* wurtzite AlN, sulfur-on-nitrogen substitution adjacent to a zirconium-on-aluminum substitution, charge -1, spin 1/2, about C1 symmetry, nucleus: Al with 3 N at 1.85 to 1.87 Å and 1 S at 2.18 Å, 3.77 Å from the atom with the most spin: PBEsol on HSE06 geometries (remark: the ground state is unsure) ²⁷Al quadrupolar coupling constant 7.46 MHz, local spin population from Voronoi analysis 0.014 electrons